Computed values

formula  system  theory  remark  result
intermediate of the gas-phase ligand exchange Ni(CH2CHCH2)Cp + AlH3 → NiHCp + AlH2(CH2CHCH2)  singlet, with both the old and the new bonds  ωB97X-D3(BJ)  -  entropy change from the isolated reactants at 298 K and 1 bar -155.3 J/(mol K); Ni–Al bond length (additional bond between the reactants) 2.62 Å; order of the additional nickel-aluminum bond between the two reacting species from Mayer analysis 0.28; sum of Hirshfeld atomic charges Σq over the fragment from reactant 1 0.13 e
(001) face of silicon (2×1 structure, rest of the surface covered with H)  band of the Ge-Si stretch of SiH3 bonded to Ge (mixed with the motion of the slab's own bonds; one mode per cell) at the reacting site after the step Si2H6(g) → SiH3* + SiH3* (at the two atoms of one dimer (bare Si and bare Ge)), 2.4 nm² cell  rev-vdW-DF2  the product may have lower forms  ω_harm 340 cm^-1